- U2CS (C2/m): r²SCAN formation energy per atom -1.02 eV per atom
- LiBeAs (R3m, No. 160): r²SCAN formation energy per atom -0.53 eV per atom